{"formula": "LiN2V", "sg": "I-42d, #122", "xc": "HISS", "calculated largest energy gap near the Fermi level [eV]": 2.742, "calculated energy gap between occupied and unoccupied states [eV]": 2.742}
{"formula": "CoC14N2H18O5", "sg": "Pm, #6", "case": "F substituting for O (site 1 of 5), 1 in every 5 substituted", "xc": "DSH", "remark": "doubtful", "calculated largest energy gap near the Fermi level [eV]": 3.323}
{"formula": "BiSbSeTe2", "case": "Br substituting for Te (next to 3 Bi) in a sheet, 12.5% Br", "xc": "HSE06", "calculated largest energy gap near the Fermi level [eV]": 0.784, "calculated energy gap between occupied and unoccupied states [eV]": 0.000}
{"formula": "Pb3Se2Sn3Te4", "sg": "P-1, #2", "case": "neutral Sn self-interstitial, 36 atoms/cell", "xc": "PBE0", "calculated largest energy gap near the Fermi level [eV]": 0.863, "calculated energy gap between occupied and unoccupied states [eV]": 0.863}